ZrNbSn (No. 139), +1% biaxial strain parallel to (110); HSE06; lowest optical phonon at the zone centre (negative if imaginary): 89.38 cm⁻¹
Ti3AlC (No. 221), -1.2% biaxial strain parallel to (001); PET-MAD-S 1.6 (machine-learned potential); lowest optical phonon at the zone centre (negative if imaginary): 246.4 cm⁻¹
Y2Rh3Si (No. 166); PET-OMat-S (machine-learned potential); lowest optical phonon at the zone centre (negative if imaginary): 74.92 cm⁻¹
CaP2 (No. 11); PBEsol; lowest optical phonon at the zone centre (negative if imaginary): 108.1 cm⁻¹